Computed values

Within r²SCAN ΔSCF on r²SCAN+rVV10 geometries, a C atom (in a molecule with no bond to the surface; bonded to 2 N) of intact adsorbed 1,3-dimethylimidazol-2-ylidene on Si(100)-(2×1), with one OH and one H on each dimer, and every OH on the same side of the row (coverage 0.85 per nm²) (remark: not checked against measurements; the surface is metastable, as it has a lower form; at best metastable, as a reacted form is lower) is found to have an initial-state part of the C 1s shift (relative to C bonded to 2 N in gaseous IMe) of 1.68 eV.
Within r²SCAN ΔSCF on r²SCAN+rVV10 geometries, a C atom (bonded to 3 H and N; one of 3 alike) of intact adsorbed AlH3(NMe3) on bare Rh(111) (coverage 1.01 per nm²) (remark: not checked against measurements; partly dissociated, with a bond stretched by over 18%) is found to have an initial-state part of the C 1s shift (relative to C bonded to 3 H and N in gaseous AlH3(NMe3), after adding the adsorbate-free surface's work function) of 2.17 eV.
A C atom (bonded to 2 O and C) of intact adsorbed EtCOOH on hydroxylated monoclinic ZrO2(-111), with 4.5 bridging OH per nm² (coverage 0.75 per nm²) was studied in r²SCAN ΔSCF on r²SCAN+rVV10 geometries (remark: not checked against measurements; at best metastable, as a reacted form is lower; a bond of the surface opens), where its initial-state part of the C 1s shift (relative to C bonded to 2 O and C in gaseous EtCOOH) equals 0.31 eV.
A C atom (in C8H20N2Si; bonded to 3 H and C; one of 4 alike) of reacted SiH2(NEt2)2 (split into C8H20N2Si (on Ir) and 2 × H (on Ir)) on bare Ir(111) (coverage 0.63 per nm²) was studied in r²SCAN ΔSCF on r²SCAN+rVV10 geometries (remark: not checked against measurements; other products may be lower), where its initial-state part of the C 1s shift (relative to C bonded to 3 H and C in gaseous SiH2(NEt2)2, after adding the adsorbate-free surface's work function) equals 1.57 eV.
A C atom (bonded to 3 H and C; 4.2 Å above the adsorbate-free surface's top heavy atom) of intact adsorbed ZnEt2 on clean W(110) surface (coverage 0.88 per nm²) was studied in r²SCAN ΔSCF on r²SCAN+rVV10 geometries (remark: not checked against measurements; at best metastable, as a reacted form is lower), where its initial-state part of the C 1s shift (relative to C bonded to 3 H and C in gaseous ZnEt2, after adding the adsorbate-free surface's work function) equals 0.64 eV.
A C atom (in C8H13Pt; bonded to 3 H and C) of the adsorbed product of the step Pt(MeCp)Me3 → Pt(MeCp)Me2* + Me* on clean Al(111) surface (coverage 0.91 per nm²) was studied in r²SCAN ΔSCF on r²SCAN+rVV10 geometries (remark: not checked against measurements; the product may have lower forms), where its initial-state part of the C 1s shift (relative to C bonded to 3 H and C in gaseous Pt(MeCp)Me3, after adding the adsorbate-free surface's work function) equals 0.21 eV.
Within r²SCAN ΔSCF on r²SCAN+rVV10 geometries, a C atom (in a molecule with no bond to the surface; bonded to 2 C and 2 Co) of intact adsorbed dicobalt hexacarbonyl tert-butylacetylene on β-Si3N4(0001) with 6.0 NH2 and 6.0 NH per nm² (coverage 0.67 per nm²) (remark: not checked against measurements) is found to have an initial-state part of the C 1s shift (relative to C bonded to 2 C and 2 Co in gaseous CCTBA) of -0.25 eV.
Within r²SCAN ΔSCF on r²SCAN+rVV10 geometries, a C atom (bonded to 3 H and C; one of 2 alike) of intact adsorbed SiH3(NEt2) on clean Cu(111) surface (coverage 1.14 per nm²) (remark: not checked against measurements) is found to have an initial-state part of the C 1s shift (relative to C bonded to 3 H and C in gaseous SiH3(NEt2), after adding the adsorbate-free surface's work function) of 1.22 eV.
Within r²SCAN ΔSCF on r²SCAN+rVV10 geometries, a C atom (bonded to H, N and C; one of 2 alike) of intact adsorbed pyridine on Si0.5Ge0.5(100)-(2×1), with one Cl on each dimer atom (coverage 0.82 per nm²) (remark: not checked against measurements; one random arrangement of the alloy; a bond of the surface opens) is found to have an initial-state part of the C 1s shift (relative to C bonded to H, N and C in gaseous pyridine) of 2.71 eV.
A C atom (in C8H20N2OTa; bonded to 3 H and C; one of 5 alike) of the adsorbed product of the step O-Ta(NtBu)(NEt2)2* + H2O → O-Ta(NtBu)(NEt2)(OH)* + HNEt2 (earlier: Ta(NtBu)(NEt2)3 binds at O-H and loses NEt2 as HNEt2) on (0001)-oriented hexagonal La2O3 with a hydroxylated surface carrying 10.0 OH sites per nm² (coverage 0.83 per nm²) was studied in r²SCAN ΔSCF on r²SCAN+rVV10 geometries (remark: not checked against measurements; one of several forms of this termination; the surface is metastable, as it has a lower form; the product may have lower forms), where its initial-state part of the C 1s shift (relative to C bonded to 3 H and C in gaseous Ta(NtBu)(NEt2)3, C-C 1.53 Å) equals -0.43 eV.
Within r²SCAN ΔSCF on r²SCAN+rVV10 geometries, a C atom (in C2H3O2; bonded to 2 O and C) of reacted acetic acid (split into C2H3O2 (on Sn) and H (on O)) on bare (110) surface of rutile SnO2 (coverage 0.78 per nm²) (remark: not checked against measurements; other products may be lower) is found to have a C 1s chemical shift in the initial-state approximation, referenced to carbon bonded to 2 O and one C in the free AcOH molecule of 1.99 eV.
Within r²SCAN ΔSCF on r²SCAN+rVV10 geometries, a C atom (in C12H10Co2O6; bonded to O and Co, and to N of the surface; one of 2 alike) of reacted dicobalt hexacarbonyl tert-butylacetylene (rearranged) on bare AlN(10-10) surface (coverage 0.59 per nm²) (remark: not checked against measurements; other products may be lower) is found to have an initial-state part of the C 1s shift (relative to C bonded to O and Co in gaseous CCTBA, a mean over 6 such atoms) of 0.58 eV.
Within r²SCAN ΔSCF on r²SCAN+rVV10 geometries, a C atom (bonded to 3 H and C; 4.3 Å above the adsorbate-free surface's top heavy atom) of intact adsorbed tBuCOOH on bare TiN(100) surface (coverage 0.86 per nm²) (remark: not checked against measurements; at best metastable, as a reacted form is lower) is found to have an initial-state part of the C 1s shift (relative to C bonded to 3 H and C in gaseous tBuCOOH, a mean over 3 such atoms, after adding the adsorbate-free surface's work function) of -0.38 eV.
Within r²SCAN ΔSCF on r²SCAN+rVV10 geometries, a C atom (in CHO2; bonded to H and 2 O) of reacted HCOOH (split into CHO2 (on Ti) and H (on O)) on bare (110) surface of rutile TiO2 (coverage 0.87 per nm²) (remark: not checked against measurements; other products may be lower) is found to have an initial-state term of the C 1s core-level binding-energy shift relative to C with one H and 2 O neighbours in gaseous HCOOH of 1.27 eV.
A C atom (bonded to 3 H and Pt; one of 3 alike) of intact adsorbed Pt(MeCp)Me3 on bare Co(0001) (coverage 1.19 per nm²) was studied in r²SCAN ΔSCF on r²SCAN+rVV10 geometries (remark: not checked against measurements; at best metastable, as a reacted form is lower), where its initial-state part of the C 1s shift (relative to C bonded to 3 H and Pt in gaseous Pt(MeCp)Me3, after adding the adsorbate-free surface's work function) equals 1.83 eV.
Within r²SCAN ΔSCF on r²SCAN+rVV10 geometries, a C atom (bonded to 2 O and C) of intact adsorbed acetic acid on a-HfO2 (6.7 F/nm²) (coverage 0.84 per nm²) (remark: not checked against measurements; one small patch, and a learned potential made the glass; the surface is metastable, as it has a lower form; at best metastable, as a reacted form is lower; a bond of the surface opens) is found to have a C 1s chemical shift in the initial-state approximation, referenced to carbon bonded to 2 O and one C in the free AcOH molecule of 2.00 eV.